Simulation summary

| Compound | System | Functional | Remark | Quadrupole coupling C_Q of ¹⁷O [MHz] | Field-gradient asymmetry η |
|---|---|---|---|---|---|
| InGaZnO₄ in a low-density amorphous state at 5.53 g/cm³ | O atom (bonded to 2 In and 1 Zn at 1.86 to 2.12 Å), non-defective cell, melt-quench realization 3 | r²SCAN | such values missed their lab check; a learned potential made the glass | 4.19 | 0.17 |